compound  case  functional  remark  result
TiN(111), with a full layer of NH in the places of the next N  MoOCl4 adsorbed, 0.93 nm² cell  RPBE//r²SCAN+rVV10  not checked against measurements; crowded by its periodic images; the adsorbed molecule is an ion  energy of molecular adsorption, with negative values meaning bound -1.41 eV
m-HfO2(-111) with surface hydroxyls present as bridging OH (2.3 nm⁻²) and terminal OH (2.3 nm⁻²)  reaction BuSH → SBu* + H* (by S-H scission; BuSH = butanethiol), A = 1.31 nm², P = 10 Pa  transition-state theory on r²SCAN+rVV10  this method missed its lab check on sticking probabilities; the product can fall back, so it assumes a further step that takes 1 s; with estimated vibrations  log10(r_net / s⁻¹) per site at 150 °C, competing reactions neglected -0.7; log10(r_net / s⁻¹) per site at 250 °C, competing reactions neglected -2.9; log10(r_net / s⁻¹) per site at 350 °C, competing reactions neglected -4.8; log10(r_net / s⁻¹) per site at 450 °C, competing reactions neglected -6.0